First-principles data

HfGeO₄ (Pc) by MACE-MPA-0+D3(BJ) (machine-learned potential) => Debye temperature derived from elastic moduli 485.8 K